Calculated properties

At the LC-ωPBE-D3(BJ)/SMD//B3LYP-D4 with no outer waters level, the aqueous conversion of [Hf(OH)3(H2O)4]⁺ (pentagonal bipyramidal, singlet) to [Hf(OH)3(H2O)3]⁺ (octahedral, singlet) (balanced by liquid water) (remark: not checked against measurements) shows a standard Gibbs energy change at 25 °C of -25.1 kJ/mol.

At the scalar-relativistic LDA level, the lithium–hafnium neutral-atom pair in isolation (lowest state found, referenced to the free atoms) (remark: not checked against measurements; lacks spin-orbit coupling, which matters here) shows an interaction energy (2.2 Å apart) of -0.649 eV and an interaction energy (2.4 Å apart) of -0.948 eV.

According to DFT-LDA, wurtzite-type AlN with lanthanum substituted on 16.7% of the cation sites (fully relaxed, single Al40La8N48 SQS) (remark: the same calculation in r2SCAN+rVV10 missed its lab check) has an optical permittivity perpendicular to c of 5.57 and an optical permittivity along c of 5.69.

According to transition-state theory on r2SCAN+rVV10, the reaction O-H* + O-Hf(OMe)3* → (O)2Hf(OMe)2* + MeOH (later ligand exchange; following O-H* + Hf(OMe)4 → O-Hf(OMe)3* + MeOH; the grafted Hf is bonded to one O and two OH of the surface) on a-SiO2 surface, OH coverage 4.1 nm⁻² (1.45 nm² simulation cell) (remark: this method missed its lab check on barriers; one patch of a glass that a learned potential made; the products lie above the transition state) has a log10 of the rate constant of crossing the barrier in s⁻¹ (100 °C) of 11.1, a log10 of the rate constant of crossing the barrier in s⁻¹ (200 °C) of 11.4, a log10 of the rate constant of crossing the barrier in s⁻¹ (300 °C) of 11.6 and a log10 of the rate constant of crossing the barrier in s⁻¹ (400 °C) of 11.7.

According to r2SCAN meta-GGA, a Zn atom (with a share of the trapped electrons; neighbours O at 2.01, 2.01 and 2.26 Å; nearest metal Zn at 2.44 Å; 2.42 Å from the defect) at an O vacancy (charge 0; the missing O was bonded to 1 Ga and 2 Zn; nearest metals Zn at 1.8 Å, Zn at 2.4 Å, Ga at 3.5 Å, Zn at 3.6 Å and Zn at 3.6 Å) in amorphous InGaZnO4 (remark: such values missed their lab check; a learned potential made the glass; it may ionize in a larger cell; includes a lasting rearrangement of the glass) has a quadrupole coupling C_Q of ⁶⁷Zn of 22.6 MHz and a field-gradient asymmetry η of 0.29.

At the r2SCAN + SOC + Boltzmann transport with a constant mean free path level, TaIrSi [Pnma] (r2SCAN structure, axes b < a < c) (remark: the same calculation in r2SCAN missed its lab check; a component's sign depends on the scattering that is assumed) shows an ordinary weak-field Hall coefficient at 295 K (negative if electron-like) (field along a) of 3.06 ×10⁻¹⁰ m³/C, an ordinary weak-field Hall coefficient at 295 K (negative if electron-like) (field along b) of 3.82 ×10⁻¹⁰ m³/C, an ordinary weak-field Hall coefficient at 295 K (negative if electron-like) (field along c) of -19.8 ×10⁻¹⁰ m³/C and an ordinary weak-field Hall coefficient at 295 K (negative if electron-like) (averaged over directions) of -4.30 ×10⁻¹⁰ m³/C.

According to r2SCAN+rVV10, the etch step CH3F(g) → CH3 (on 1 N) + F (on 1 Al) (CH3F breaking its C-F bond) on bare AlN(10-10) (0.93 nm² cell) (remark: charges from the smooth valence density) has a total Bader charge of the atoms that came from the gas (at the transition state) of -0.29 e and a total Bader charge of the atoms that came from the gas (with the products adsorbed) of -0.59 e.

According to r2SCAN meta-GGA, an O atom (bonded to 2 Zr at 2.12 to 2.17 Å and 2 Hf at 2.12 to 2.27 Å; 2.9 Å from the defect's centre; 4.3 Å into the orthorhombic Hf0.5Zr0.5O2 from the electrode's outer plane that the polarization points towards) at interstitial C (1.4 Å outside the electrode's outer plane that the polarization points towards) in a stack of orthorhombic Hf0.5Zr0.5O2 thin film between (111)-oriented TiN electrodes, with 5.6 additional oxygen atoms per square nanometer (remark: one small model of the interface; the oxide has a head-to-head domain wall; includes a wider rearrangement of the stack) has a Bader charge of O (ground state) of -1.35 e.